Calculated properties

- Tl2BiO5 (C2/c, No. 15), ε_[100] = -0.75%, uniaxial: PBEsol DOS within ~0.4 eV of E_F 0.209 states/eV per atom, energy difference ΔE with respect to the unstrained lattice 0.162 meV/atom, uniaxial stress (+ tensile, − compressive) -0.344 GPa
- ScPtCo2 (P4/mmm), spins parallel: HSE06 (remark: doubtful: the cells may be in different spin or electronic states, so their differences needn't come from the stated change) DOS within ~0.4 eV of E_F 0.146 states/eV per atom, spin polarization near the Fermi level 0.72 %
- Sn2BiTeSe3 (C2): r2SCAN DOS within ~0.4 eV of E_F 0.269 states/eV per atom
- Hf3NbS8 (R-3m): LDA DOS within ~0.4 eV of E_F 0.305 states/eV per atom
- ordered Hf0.75Ti0.25Se2 (R-3m, No. 166): PBEsol DOS within ~0.4 eV of E_F 0.196 states/eV per atom
- triuranium octaoxide (P-31m, No. 162), sheared by +1.8% between the [1-100] and [11-20] axes: PBEsol (remark: doubtful) DOS within ~0.4 eV of E_F 1.004 states/eV per atom, spin polarization near the Fermi level 62.73 %
- ZrAl2 (I41/amd): r2SCAN DOS within ~0.4 eV of E_F 0.312 states/eV per atom
- SnPbGe3Si (Cm, No. 8), ordering with Cm symmetry, 71% of pairs unlike: WC DOS within ~0.4 eV of E_F 0.086 states/eV per atom